Q: What does hybrid DFT (HSE06) give for the (100) face of MgAgCu2 intermetallic (space group I4/mmm) (5.8 Å film)?
A: The D(E) averaged from about 0.2 eV below to about 0.2 eV above EF is 0.294 states/eV per atom.

Task: estimate the DFT (r2SCAN) result for the strontium indium gallium oxide Sr2In3GaO8 (space group R-3m).
Answer: bulk elastic modulus 133 GPa

Task: estimate the DFT (PBEsol) result for the neutral point defect Va_Co (next to 4 Ga and 4 Zn) in Co4ZnGa3 intermetallic (space group P4/mmm) (32-atom cell).
Answer: D(E) averaged from about 0.4 eV below to about 0.4 eV above EF 0.552 states/eV per atom

Q: What does PBE0 give for a neutral Fr vacancy (6-fold site) in Fr4IrO4 (space group C2/m) (36-atom cell) (remark: not the ground state)?
A: The largest atomic spin magnetic moment is 1.648 μ_B.